| formula | symmetry | case | experiment | method | result |
|---|---|---|---|---|---|
| SnZrBa2O6 | P4/mmm | - | - | PBE | shear modulus (Hill average) 89.20 GPa; Young's modulus (Hill average) 221.7 GPa; Poisson's ratio (Hill average) 0.243; longitudinal speed of sound in a polycrystal 6.355 km/s; transverse speed of sound in a polycrystal 3.704 km/s |
| CdLi2SiS4 | I-4 | - | - | r²SCAN | elastic constant C33 60.82 GPa; elastic constant C44 28.15 GPa |
| TaLaMg2O6 | R-3 | +2% (0001) biaxial strain, out-of-plane dimension fixed | - | PBEsol | energy relative to the unstrained cell 11.18 meV/atom; mean in-plane stress, positive in tension 7.050 GPa |
| Ru2CrTiN4 | P3m1 | pressurized to 2.5 GPa | - | PET-OMat-S (machine-learned potential) | volume 9.8 Å³/atom |
| ilmenite-type SnMnO3 | - | - | - | LDA+U | magnetic moment 0.00 μB/atom |
| RuTe2 | Pa-3 | - | a = 6.37 Å (C2 (pyrite type), diffraction), density = 9.066 g/cm³ (pyrite) | PBE | lattice constant a 6.465 Å; density 8.759 g/cm³; mean distance to the nearest neighbour 2.675 Å; shortest distance from Ru to its first shell of neighbours 2.675 Å; longest distance from Ru to its first shell of neighbours 2.675 Å |
| HfSi3CGe3 | Pmm2 | -3% (100) biaxial strain, out-of-plane dimension fixed | - | PBEsol | energy relative to the unstrained cell 24.86 meV/atom; mean in-plane stress, positive in tension -7.237 GPa |
| Ti2PbCaO6 | P4/mmm | - | - | PBE0 | calculated band gap 3.41 eV |